Calculated properties

InAu4Sc2Mg, thin (11-20)-oriented layer, about 12 Å thick ({110} on the underlying cubic axes), with Sn for the outermost In
functional: r2SCAN
density of states within about 0.2 eV of the Fermi energy: 0.510 states/eV per atom

Rh3ZrGe2(10-10) surface in P6_3/mmc, No. 194, 11.0 Å film
functional: HSE06
density of states within about 0.2 eV of the Fermi energy: 0.317 states/eV per atom

YZr3C2S2 in P3m1, (11-20) surface, 5.2 Å film
functional: r2SCAN
density of states within about 0.2 eV of the Fermi energy: 0.543 states/eV per atom

Ir2Zr2La(1 0 0) surface in I4/mmm, No. 139, 6.8 Å film
functional: r2SCAN+SOC
density of states within about 0.2 eV of the Fermi energy: 1.009 states/eV per atom